## Ga$_{2}$Te$_{5}$ (digallium pentatelluride) in I4/m, F$_\text{Te}$, Wyck. 8h, x/a = 0.19, y/b = 0.33, z/c = 0, allowed chemical potentials that minimize the defect's E$_{f}$
r2SCAN+rVV10 with HSE06 band edges results
remark: further charges may be stable
formation energy (E$_{F}$ = E$_{g}$/2): 1.52 eV